Calculated properties

r2SCAN shifted to the HSE06 gap predicts that AuCaF₄ (space group I4/mcm, No. 140) has a RI at 589 nm (polarization ⊥ c) of 1.67 and an index of refraction for c-polarized light (589 nm) of 1.82. r2SCAN meta-GGA gives K₂Mg(SeO₄)₂·6H₂O (space group P2₁/c, No. 14) a per-atom electron population of the occupied K(3p) states of 6.0, an occupied K 3p band centre relative to the VBM of -10.65 eV, a per-atom electron population of the occupied H(1s) states of 0.4, an occupied H 1s band centre relative to the VBM of -6.26 eV, a per-atom electron population of the occupied Se(4p) states of 1.4 and an occupied Se 4p band centre relative to the VBM of -4.63 eV. r2SCAN meta-GGA predicts that Zr₅C₃As₂ (space group R3̄m, No. 166) has a shear elastic modulus of 116 GPa, a modulus of elasticity in tension of 286 GPa, a Poisson's coefficient ν of 0.24, a mass density of 6.76 g/cm3, a bulk modulus of elasticity of 179 GPa and a Ranganathan–Ostoja-Starzewski anisotropy index of 0.20. r2SCAN+U gives MgInVO4 (space group C2/m) a mh* (∥ b) of 13 m0 and a hole band mass in a direction inclined at 3° to [100] of 35 m0. r2SCAN meta-GGA predicts that Sn₆V₆Er (space group P6/mmm, No. 191) has a density of states at the Fermi level of 0.30 per eV per atom. r2SCAN meta-GGA gives RbBS3 (space group P21/c) an electron mass 5° off the c-axis of 1.6 m0, an electron effective mass me* along the b direction of 3.3 m0 and an electron effective mass m* along a direction tilted 5° from the reciprocal axis a* of 4.3 m0. r2SCAN+rVV10 predicts that EuTeO₃I (space group P2₁/c, No. 14) has a net magnetization of 0.58 T. r2SCAN + spin-orbit coupling gives RbCsCl₂F₈ (space group I4̄, No. 82) a VB spin splitting of 0.00 meV and a spin splitting of the conduction band of 1 meV. r2SCAN meta-GGA predicts that AuPtRhSc (space group Pmmm, No. 47) has a density of states at the Fermi level of 0.75 per eV per atom. r2SCAN meta-GGA predicts that ZnCuSb₂ (space group P3̄m1, No. 164) has a DOS at EF with SOC of 0.45 per eV per atom. r2SCAN meta-GGA predicts that V3MoAl (space group P-1) has a bare plasma frequency ωpl of 2.21 eV, an rms electron group velocity at EF of 1.84 ×10⁵ m/s, a figure of merit ρ0λ of 20.2 ×10⁻¹⁶ Ω m², a minimum unscreened plasma frequency of 1.97 eV, a largest principal plasma frequency of 2.39 eV and an electrical resistivity times electron mean free path (ρ·λ) for transport along the best axis of 17.2 ×10⁻¹⁶ Ω m². r2SCAN meta-GGA predicts that Sn₃Ga₃Y₂ (space group Pmmm, No. 47) has a per-atom electron population of the occupied Y(4d) states of 2.3, a DOS-weighted average of E − EF over occupied Y 4d states of -2.75 eV, a per-atom electron population of the occupied Ga(4s) states of 1.3, a DOS-weighted average of E − EF over occupied Ga 4s states of -5.66 eV, a per-atom electron population of the occupied Ga(4p) states of 1.9 and a DOS-weighted average of E − EF over occupied Ga 4p states of -3.28 eV. r2SCAN+rVV10 shifted to the HSE06 gap predicts that Y₂AtBr₂ (space group C2/m, No. 12) has a n(589 nm) at 47° from c of 2.34, a refractive index at 589 nm for light polarized at 16° to a of 2.33 and a b-axis refractive index at 589 nm of 4.82. r2SCAN meta-GGA predicts that Ga₄RuNi₃ (space group P4/mmm, No. 123) has a density of states at the Fermi level of 0.37 per eV per atom. r2SCAN meta-GGA gives Pd₃SrP₂ (space group C2/m, No. 12) a small-sphere absorption in water over the 400–700 nm range of 26 μm²/μm³ and a small-sphere absorption in water over the 700–1350 nm range of 6.5 μm²/μm³. r2SCAN meta-GGA gives Fe₃Ta₂Hf (space group P4/mmm, No. 123) a Hf 5d partial density of states at the Fermi level per eV per Hf atom of 0.49, a Ta 5d partial density of states at the Fermi level per eV per Ta atom of 0.46 and a Fe 3d partial density of states at the Fermi level per eV per Fe atom of 0.43.